Computed values

Q: What does ωB97X-D3(BJ) give for the prereaction complex for gas-phase formation of RhH(NH2)2(CO)3 from RhH(CO)3 and N2H4 by oxidative addition (OA) (singlet spin state)?
A: The length of the N-N bond cleaved in the reaction is 1.43 Å, the Mayer bond order of the N-N bond cleaved in the reaction is 1.07, the r(Rh–N) for the shorter of the bonds formed in the reaction is 2.23 Å, the Rh-N Mayer index, shorter of the reaction's new bonds is 0.36, the Rh···N separation for the longer bond made in the reaction is 3.08 Å and the MBO of the longer Rh–N bond formed by the reaction is 0.00.